When CoAsO4 (C2/m) (at 2 GPa) is calculated with rVV10, the softest optical mode frequency at q = 0 (negative if unstable) is 216.4 1/cm.